V2Ti2O7 (vanadium titanium oxide) (P-1), (010) face, 5.0 Å thick by PBEsol → net moment 0.36 μB per atom